{"compound": "Pb₂SeSn₂Te₃", "space_group": "P1", "method": "r2SCAN-L", "computed largest energy gap near the Fermi level [eV]": 0.437, "computed HOMO-LUMO energy gap ΔEHL [eV]": 0.437}
{"compound": "Cd₄GeO₈Sn", "space_group": "C2/m", "method": "DFT (PBEsol)", "computed largest energy gap near the Fermi level [eV]": 0.228, "computed HOMO-LUMO energy gap ΔEHL [eV]": 0.228}